When a 2D form of Sn4Se4TeS3 is calculated with GGA-PBEsol, the E_vac − E_CBM is 5.3 eV.
When ordered Ba0.25Ca0.75O (C2/m) (-0.75% biaxial strain in the (010) plane) is calculated with PET-OMat-S (machine-learned potential), the strain energy E_s is 0.949 meV atom⁻¹ and the mean in-plane normal stress in the tension-positive convention is -1.267 GPa.
We ran revPBE+D3(BJ) on GeSiO4 (Cmmm) and found that its calculated minimum direct band gap is 2.763 eV.
When Mg3Sn (Pm-3m) is calculated with r²SCAN, the density of states within about 0.2 eV of the Fermi energy is 0.365 states/eV per atom.
We ran GGA-PBE on AuIn2Sn2 (Aea2) (remark: doubtful) and found that its density of states within about 0.2 eV of the Fermi energy is 0.421 states/eV per atom.
We ran LDA on Pt2Ni2SiGe3 (Pm) (+3% biaxial strain in the (010) plane) and found that its density of states within about 0.2 eV of the Fermi energy is 0.334 states/eV per atom.
We ran GGA-PBE on Ni2PCl (P-4m2) (+2% biaxial strain in the (001) plane) and found that its a is 3.171 Å, its length of lattice vector c is 6.499 Å, its mass density is 4.670 g cm⁻³, its nearest-neighbor distance averaged over all atoms is 2.222 Å, its shortest Cl–X distance (X in the first shell) is 2.374 Å and its longest Cl–neighbour distance in the first coordination sphere is 2.374 Å.
We ran AM05 on CaSrSn2O6 (P4/mmm) (remark: doubtful: it includes the strain energy of another functional's geometry) and found that its ΔH_f is -2.1 eV per atom.